Calculated properties

MnCo2CuN (space group P2/m) by DFT-r2SCAN -> electronic DOS in a window of about ±0.4 eV centered on the Fermi energy 0.553 states/eV per atom, near-EF spin polarization -54.62 %, highest spin moment of any atom 3.250 μB